Computed values

r2SCAN+D4 gives an ultrathin sheet of ordered Sb2Se1.5Te1.5 (#6) (2-layer slab) (remark: doubtful) an electron affinity (EA) of 4.8 eV.
DFT-PBEsol gives a (001) slab of PbTe (approximately 10 Å thick) an IP of 4.5 eV.